Computed values

1. C20H12F4N2 [P21/c, no. 14]: r2SCAN+rVV10 electron density of states mass 7.3 m_e, effective density of conduction states at 300 K 4.9e+20 per cm³, distance to the next conduction band 0.00 eV, hole mass 7.1 m_e, hole density of states mass 7.1 m_e, effective density of valence states at 300 K 4.8e+20 per cm³
2. Sr2SiSe4 [Ama2, no. 40]: r2SCAN+rVV10 electron density of states mass 0.54 m_e, effective density of conduction states at 300 K 9.8e+18 per cm³, distance to the next conduction band 0.55 eV, hole mass 1.4 m_e, hole density of states mass 1.4 m_e, effective density of valence states at 300 K 4.2e+19 per cm³